Calculated properties

monolayer MoS2, with one top S in 16 missing, reaction WF6 → WF5* + F* (dissociative adsorption), 1.40 nm² cell
functional: r²SCAN+rVV10
zero-point correction to the adsorption energy before reaction: 0.01 eV
zero-point correction to the reaction energy (from the separated reactants to the product): -0.01 eV

non-crystalline In-Zn oxide of metal composition In:Zn = 1:1, O atom (bonded to 1 In and 3 Zn at 1.90 to 2.13 Å), pristine structure from quench run 7
functional: HSE06 on r²SCAN geometries
remark: such values missed their lab check; a learned potential made the glass; the sign means little, as η is near 1
quadrupole coupling C_Q of ¹⁷O: -1.11 MHz

monoclinic HfO2 [P21/c], In on Hf's site next to Sn on Hf's site, charge 0, spin 1/2, about C1 symmetry, nucleus: O with 3 Hf at 2.04 to 2.19 Å, 2.68 Å from the atom with the most spin
functional: HSE06
remark: a lower, rearranged state exists; the sign means little, as η is near 1
quadrupole coupling eQVzz/h of ¹⁷O: -1.56 MHz
field-gradient asymmetry η: 0.96

wurtzite GaN [P63mc], point defect Fe_{i}, q = +3, S = 5/2, without phonon–carrier scattering, orientational average
functional: HSE06 (partly with r²SCAN force constants) + T-matrix and Boltzmann transport
remark: the same calculation in r2SCAN missed its lab check on dopants that give free carriers; the defect's scattering is probably a little low; leaves out scattering by the defect's spin or reorientation
lattice thermal conductivity at 300 K (1e17 defects/cm³): 238 W/(m K)
lattice thermal conductivity at 300 K (1e18 defects/cm³): 231 W/(m K)
lattice thermal conductivity at 300 K (1e19 defects/cm³): 186 W/(m K)
lattice thermal conductivity at 300 K (1e20 defects/cm³): 96.5 W/(m K)
lattice thermal conductivity at 300 K (1e21 defects/cm³): 38.8 W/(m K)